When wurtzite AlN with a pair of Sc atoms on Al sites at the 180° domain wall on (11-20) (the armchair inversion boundary, charge 0, defect at (0.333, 0.667, 0) and (-0.333, 0.333, -0.5) of the non-polar parent's cell, one defect per 107 Å² of wall) is calculated with LDA on r²SCAN+rVV10 geometries (remark: not checked against measurements), the binding energy to the wall (positive if they attract) is 0.133 eV and the size of its energy difference between the two domains is 0.000 eV.

We ran GGA-PBEsol on the open ledge with line direction [11-2] on the (111)-oriented surface of Co1 Si2 (fluorite structure, unreconstructed, terrace ending in a whole Si-Co-Si layer, one layer high, from the vicinal (132) surface with terraces 7.5 Å wide, lowest-energy edge termination in PBEsol at midway chemical potentials, whose least coordinated atom is Si with 5 neighbours, with 1 more Si atom per period than the crystal and its terraces would have) (remark: such dipoles came out smaller than the few measured ones) and found that its step dipole moment per period (positive if it lowers the work function) is 0.271 D.

We ran optB86b-vdW on r²SCAN geometries on a neutral P vacancy in MoP in P-6m2 (rich limits set by the pure elements or spontaneous vacancies, ignoring other compounds) (remark: not checked against measurements) and found that its formation energy (Mo-rich) is 1.76 eV and its formation energy (P-rich) is 3.13 eV.

When Li on Zn's site next to a vacancy of In in InGaZnO4 in P2/m (with its cations ordered, in its lowest form at each charge) is calculated with HSE (remark: the pair may not be bound; an unsure charge correction; not checked against measurements), the relaxation volume (charge -3, Fermi level at the valence band top) is -0.8 Å³ and the relaxation volume (charge -3, Fermi level at the conduction band bottom) is -11.9 Å³.

We ran PBEsol ΔSCF on r²SCAN+rVV10 geometries on an F atom (bonded to Si; F-Si 1.63 Å) of intact adsorbed SiF4 on amorphous Al2O3 with 7.2 OH per nm² (coverage 0.90 per nm²) (remark: not checked against measurements; one small patch, and a learned potential made the glass; the surface is metastable, as it has a lower form; a bond of the surface opens) and found that its core-level F 1s binding-energy shift (relative to F bonded to Si in gaseous SiF4) is -3.33 eV.

We ran r²SCAN+rVV10 on the band of the antisymmetric N-H stretch of weakly hydrogen-bonded NH2 bonded to Si (7 modes per cell) at the reacting site before the step N-H* + HfCl4 → N-HfCl3* + HCl on (101)-oriented alpha-cristobalite SiO2 with 4.9 surface NH2 sites per nm² (1.6 nm² cell) (remark: one of several forms of this termination) and found that its mean length of the stretching bonds is 1.011 Å and its Cartesian force constant between the bond's two atoms (along the bond) is 42.1 eV/Å².

We ran r²SCAN+rVV10 on wurtzite AlN co-doped with Ga (12.5% of cation sites) and Lu (12.5% of cation sites) (stress-free, one quasi-random Al36Ga6Lu6N48 cell) and found that its effective coordination number of Al is 4.0, its mean bond length of Al is 1.901 Å, its effective coordination number of Lu is 4.0, its mean bond length of Lu is 2.133 Å, its effective coordination number of Ga is 4.0 and its mean bond length of Ga is 1.962 Å.

We ran CCSD(T)//ωB97X-D3(BJ) on the gas-phase dissociative electron attachment e⁻ + InH2(iPr) → InH(iPr)⁻ + H (remark: not checked against measurements) and found that its thermochemical threshold energy at 0 K is 1.57 eV.

We ran LAK on r²SCAN geometries on an In atom (bonded to 6 O; 3.20 Å from the defect) at an O vacancy holding one H (charge +1; as H on metal; the missing O was bonded to 2 Ga and 1 Zn; nearest metals Ga at 1.8 Å, Zn at 2.1 Å, Ga at 2.3 Å, Zn at 2.9 Å and In at 3.2 Å) in amorphous oxide with a metal composition of In:Ga:Zn = 2:1:2 (remark: such values missed their lab check, which had only other elements; a learned potential made the glass) and found that its quadrupole coupling C_Q of ¹¹⁵In is -265 MHz.

We ran PBEsol (partly with r²SCAN force constants) + T-matrix and Boltzmann transport on Pd_Al in wurtzite AlN (neutral, 3 unpaired electrons, 1e20 defects/cm³) (remark: the same calculation in r2SCAN missed its lab check; leaves out scattering by the defect's spin or reorientation) and found that its lattice thermal conductivity at 300 K (perpendicular to c) is 121 W/(m K) and its lattice thermal conductivity at 300 K (along c) is 123 W/(m K).

When an O atom (bonded to 2 Ga and 1 Zn at 1.82 to 2.06 Å) in amorphous oxide with a metal composition of In:Ga:Zn = 1:1:2 (defect-free, quenched sample 2) is calculated with LAK on r²SCAN geometries (remark: such values missed their lab check; a learned potential made the glass), the quadrupole coupling C_Q of ¹⁷O is -4.19 MHz.

When the reaction NO* → N* + O* on Ni-terminated δ-Ni2Si(100) (axes b < a < c) is calculated with optB88-vdW//rev-vdW-DF2 (remark: the same calculation in rev-vdW-DF2 missed its lab check), the activation barrier from the adsorbed reactant is 1.02 eV.

We ran r²SCAN+rVV10 on Sb_Se in 2H-MoSe2 and found that its Bader charge of the Sb atom (defect charge -1) is -0.01 e.

We ran ωB97M-V//r²SCAN+rVV10 on the reaction Hf* + 4 F* + HI(g) → Hf vacancy + HfF3I(g) + HF(g) at a top Hf atom (originally bonded to 6 F) on (100) surface of HfF4 (1.52 nm² cell) (remark: r2SCAN+rVV10 missed its lab check on which materials etch) and found that its overall reaction energy per atom removed is 4.00 eV.

When methanethiol adsorbed on Ru (0001), bare (1.01 nm² cell) is calculated with transition-state theory on optB88-vdW//r²SCAN+rVV10 (remark: not checked against measurements), the Arrhenius activation energy of molecular desorption (250 °C) is 1.37 eV, the log10 of the rate constant of molecular desorption in s⁻¹ (150 °C) is 0.9, the log10 of the rate constant of molecular desorption in s⁻¹ (250 °C) is 4.0, the log10 of the rate constant of molecular desorption in s⁻¹ (350 °C) is 6.1 and the log10 of the rate constant of molecular desorption in s⁻¹ (450 °C) is 7.6.

When R3m-phase InGaZnO4 doped on the Zn site at Si/(Si + Zn) = 11.1 at.% (1.4×10²¹ Si atoms/cm³) (crystal with Ga and Zn in separate layers, periodic array of neutral dopants, at the undoped r2SCAN lattice, no spin-orbit coupling) is calculated with HSE06 on r²SCAN geometries (remark: not checked against measurements), the Fermi level above the conduction band edge is 1.982 eV.